AgBrCl (P21/m, monoclinic), +1% uniaxial strain along [010] | vdW-DF-C09 | V/N 24.6 Å³ per atom
FHLa2Se2 (P-6m2, hexagonal) | r²SCAN | hole effective mass (harmonic mean over directions) 1.012 m_e